compound; case; functional; remark; result
bare Si(001)-2×1 surface with one Ge atom buried just below the reaction site; reaction PH3(g) → PH2* + H* (dissociative adsorption) at the two atoms of one dimer (bare Si and bare Si), A = 2.36 nm² per surface cell; r²SCAN+rVV10; this method missed its lab check on barriers; "forward reaction barrier from the adsorbed state 0.71 eV; ETS relative to separated reactants -0.60 eV; backward reaction barrier 1.80 eV"
α-cristobalite SiO₂(101) with 4.9 single Si-OH groups per nm²; reaction O-H* + VO(OiPr)3 → O-VO(OiPr)2* + iPrOH (first ligand exchange), A = 1.63 nm² per surface cell; rev-vdW-DF2//r²SCAN+rVV10; r2SCAN+rVV10 missed its lab check on barriers; "forward reaction barrier from the adsorbed state 0.73 eV; ETS relative to separated reactants -0.52 eV; energy barrier of the reverse surface reaction, from adsorbed products 0.10 eV; overall reaction barrier, maximum energy rise from any state to a subsequent state, including product desorption 0.73 eV"
clean GaN(10-10); reaction Be (adatom) + Ga (top layer) → Be (top layer) + Ga (adatom) (an adatom's exchange into the top layer), 1.32 nm² cell; rev-vdW-DF2//r²SCAN+rVV10; not checked against measurements; "activation energy 0.43 eV; backward reaction barrier 2.59 eV"
otherwise clean Si(001)-2×1, strained by +1.5% in its plane; reaction Cl* + H* → HCl(g) (recombinative desorption) at the two atoms of one dimer (Si-Cl and Si-H), 2.44 nm² cell; r²SCAN+rVV10; "this method missed its lab check on barriers; a lower path may exist; no saddle was found"; "activation energy 2.95 eV; overall reaction barrier, maximum energy rise from any state to a subsequent state, including product desorption 2.95 eV"
Cu₂O(100) with a bridging OH density of 5.6 nm⁻², as a model of the native oxide on Cu; reaction O-H* + HfCp(NMe2)3 → O-Hf(C5H5)(NMe2)2* + HNMe2 (HfCp(NMe2)3 = (cyclopentadienyl)tris(dimethylamido)hafnium), A = 1.43 nm² per cell; HSE06-D3(BJ)//r²SCAN+rVV10; r2SCAN+rVV10 missed its lab check on barriers; "transition-state energy relative to the adsorbed state 0.27 eV; ETS relative to the separated reactants -1.07 eV"
clean monoclinic HfO₂(001) surface; "etch step *HfF2 + HF(g) → *HfF2-F + H (on 1 O) (HF splitting its H-F bond; once the site has reacted with 2 HF), surface area of 1.06 nm² per cell"; RPBE//r²SCAN+rVV10; "not checked against measurements; a barrierless path may exist; a higher saddle may lie on the way; a lower path may exist; the saddle covers only a later part of the step; the saddle may be that of another motion; the surface is metastable, as it has a lower form"; "intrinsic barrier from the adsorbed state 0.14 eV; transition state energy with respect to the separated reactants 0.08 eV"
amorphous TiO2 with 4.1 OH per nm²; reaction O-H* + Ru(dmbd)(CO)3 → O-Ru(CO)3(dmbd·H)* (Ru(dmbd)(CO)3 = tricarbonyl(2,3-dimethylbutadiene)ruthenium), 1.46 nm² cell; r²SCAN+rVV10; "this method missed its lab check on barriers; a lower path may exist; one patch of a glass that a learned potential made"; "transition-state energy relative to the adsorbed state 0.87 eV; ETS relative to the separated reactants -0.14 eV"
amorphous HfSiO₄ network; reaction Hf-O + H2 → Hf-H + H-O of one molecule with one Hf-O bond, bond with the minimum transition-state energy among those sampled; r²SCAN on r²SCAN+rVV10 geometries; "barely checked against measurements; a learned potential made the glass; probably about 0.2 eV too low, to judge by coupled cluster on molecules; the search is unsure in glasses with a metal; the attacked bond doesn't fully break"; transition-state energy above the molecule's lowest state beside the bond 1.01 eV
4H-SiC(0001) surface with one OH group bonded to each topmost Si; reaction Mo(CO)6 → Mo(CO)5* + CO, A = 0.98 nm² per cell; r²SCAN+rVV10; "this method missed its lab check on barriers; on the hexagonally stacked one of this polytype's two terraces"; "transition-state energy relative to the adsorbed state 1.49 eV; ETS relative to the separated reactants 1.07 eV"
bare Ru(0001); "reaction [C2H2O2]H* + RuO4 → [C2H2O2]ORuO2(OH)* at a full inhibitor layer of acetic acid (bound by AcOH → C2H3O2* + ½ H2; 7.6 per nm²), 1.57 nm² cell"; optB88-vdW//r²SCAN+rVV10; "not checked against measurements; from a constrained structure, not a true saddle; the adsorbed precursor is ionized, so this holds only at about one per cell"; transition-state energy relative to the adsorbed state 1.37 eV
amorphous Si₃N₄ film surface with NH₂ and NH site densities of 4.3 and 4.3 nm⁻², respectively; reaction N-H* + WOCl4 → N-WOCl3* + HCl, A = 1.16 nm² per cell; r²SCAN+rVV10; "this method missed its lab check on barriers; includes a surface proton's move; its edge-sharing tetrahedra may be unusually reactive; one patch of a glass that a learned potential made; the saddle may be that of another motion; the slab has a lower form"; transition-state energy relative to the adsorbed state 1.37 eV
pristine (100) surface of TiC; reaction HfCl4 → HfCl3* + Cl*, A = 1.21 nm² per cell; optB88-vdW//r²SCAN+rVV10; r2SCAN+rVV10 missed its lab check on barriers; "transition-state energy relative to the adsorbed state 1.60 eV; ETS relative to the separated reactants -1.09 eV"